DFT results

Ga7P3As3Sb (Cm, #8), neutral P vacancy defect (Vac_P) (site 3 of 3), 42-atom cell, from the pure elements
functional: DFT (LDA)
remark: doubtful: it includes the strain energy of another functional's geometry
defect formation enthalpy ΔH_f: 3.46 eV

InGa2P3 (Pmn21, #31), neutral In-on-Ga antisite defect (In_Ga) (site 2 of 2), 24-atom cell, from the pure elements
functional: DFT (LDA)
remark: doubtful: it includes the strain energy of another functional's geometry
defect formation enthalpy ΔH_f: 0.39 eV

Sc4HfPd5 (P4/mmm, #123)
functional: hybrid DFT (HSE06)
calculated VBM–CBM gap: 0.00 eV

Sc2HfGa (P4/mmm, #123)
functional: DFT (PBEsol)
average DOS within approximately ±0.2 eV of the Fermi level: 0.922 states/eV per atom
modulus of rigidity (Hill average): 52.51 GPa
VRH Young's modulus: 130.6 GPa
elastic stiffness coefficient c11: 149.2 GPa
elastic stiffness coefficient c12: 34.68 GPa
elastic stiffness coefficient c13: 71.31 GPa

InAl2NP2 (I-4m2), (100) surface, 3.7 Å film
functional: DFT (PBEsol)
calculated lowest direct bandgap: 0.935 eV

Zr4AlIn (Amm2)
functional: DFT (PBEsol)
speed of sound (shear waves, polycrystal): 2.810 km/s
Debye temperature derived from elastic moduli: 339.3 K

TiAl3N4 (I4/mmm, #139), (100) face, 10.3 Å film
functional: DFT (r2SCAN)
workfunction: 2.00 eV

hexagonal LaH3O3, neutral H vacancy defect (Vac_H), 28-atom cell
functional: hybrid DFT (HSE06)
remark: doubtful
calculated maximum gap around the Fermi energy: 2.654 eV